DFT results

[HSE] Na2Li3InO4 (C2): conduction-band effective mass = 0.47 m_e
[HSE] HfAuGa (F-43m) (remark: without LO-TO splitting): top zone-centre optical mode = 178 cm⁻¹
[HSE] phenacite-type trigermanium tetranitride, -3% biaxial strain in the (10-10) plane, other dimensions held: calculated E_g (direct) = 4.303 eV
[GGA-PBEsol] YBiO4 (P2/c): bulk elastic modulus = 132 GPa